With r2SCAN+rVV10 on rescaled rev-vdW-DF2 geometries, we obtain for Al_Mo in MoSi₂(101̄1) (hexagonal, Si termination, site depth 4.6 Å) (remark: the same calculation in rev-vdW-DF2 missed its lab check on pure metals) a substitutional energy of Al at the Mo site (μ_Al and μ_Mo from the pure solids) of 3.10 eV.